Calculations on MnCu₅ (space group Amm2) with DFT (PBEsol) (remark: not the ground state) yield a DOS within ~0.4 eV of EF of 0.474 states/eV per atom, a spin polarization ratio near the Fermi energy of -26.21 % and a largest local spin magnetic moment μ_spin of 3.317 μB. Calculations on RuCoCuAl (space group P4mm) with PBEsol+SOC yield a DOS within ~0.4 eV of EF of 1.121 states/eV per atom, a largest local spin magnetic moment μ_spin of 1.021 μB and a maximum absolute local orbital moment of 0.066 μB.